reaction Ru(acac)2* + O* → Ru(acac)* + CH3C(O)2CHC(CH3)O* on Ru(10-15), acac: acetylacetonate / rev-vdW-DF2 (remark: a much lower path may exist) / Ru-O bond length in the transition state (breaking bond): 2.99 angstrom / carbon-oxygen distance in the activated complex (bond being formed): 1.80 angstrom / absolute value of the transition-state imaginary frequency, frozen slab: 319 1/cm / net adsorbate charge at the transition state from Bader analysis: -1.90 e / E_ZPE(TS) − E_ZPE(IS): -0.13 eV
macedonite (PbTiO3), Si_Pb / r2SCAN / nearest-neighbour Si–O distance, charge state +2: 1.68 angstrom / off-centre displacement of the Si atom at charge +2: 1.50 angstrom / nearest-neighbour Si–O distance, charge state +1: 1.77 angstrom / off-centre displacement of the Si atom at charge +1: 1.01 angstrom / nearest-neighbour Si–O distance, charge state 0: 1.93 angstrom / off-centre displacement of the Si atom at charge 0: 0.70 angstrom
clean W(110), reaction MoOF4 → MoF4* + O* at a full inhibitor layer of bis(dimethylamino)dimethylsilane (bound by SiMe2(NMe2)2 → SiC4H12N* + C2H6N*; 1.3 per nm²), 1.48 nm² supercell, gas pressure 10 Pa / transition-state theory on optB88-vdW//r²SCAN+rVV10 (remark: not checked against measurements; from a constrained structure, not a true saddle; the top may be a constrained point on the way into the layer; with estimated vibrations) / log10 of the net rate per site in s⁻¹ at 250 °C, ignoring competing reactions: 4.2 / log10 of the net rate per site in s⁻¹ at 400 °C, ignoring competing reactions: 4.2 / log10 of the net rate per site in s⁻¹ at 550 °C, ignoring competing reactions: 2.1
CH3O adsorbate layer on the Si termination of C49-TiSi2(021) (axis convention a < c < b), slab area 1.36 × 10⁻¹⁴ cm² per cell / rev-vdW-DF2 (remark: not checked against measurements; the surface itself rearranges; at best metastable in rev-vdW-DF2) / average formation energy per adsorbate at a coverage of 11.8 nm⁻², relative to gas-phase CH4, H2O and H2: 0.42 eV
gas-phase dissociation SnMe2(NMe2)⁺ → SnMe(NMe2)⁺ + CH3 / ωB97M-V//ωB97X-D3(BJ) (remark: not checked against measurements) / 0 K dissociation energy: 2.72 eV
gas-phase dissociative electron attachment e⁻ + GaMe2 → GaMe + CH3⁻ / PBE0-D3(BJ)//ωB97X-D3(BJ) (remark: not checked against measurements) / thermochemical onset at 0 K: 1.52 eV
gaseous Nb(OMe), name: methoxoniobium / PBE0-D3(BJ)//ωB97X-D3(BJ) (remark: the singlet is spin-contaminated, so the true gap may differ much) / singlet–quintet electronic energy gap, E(singlet) − E(quintet): 0.84 eV
cubic Rh [Fm-3m], Co diffusing by the vacancy mechanism, substitutional on the Rh site, paired with V_Rh / r2SCAN (remark: this method missed its lab check on differences between solutes) / Q with thermal equilibrium vacancies: 3.46 eV / Ea for diffusion at constant cv: 1.62 eV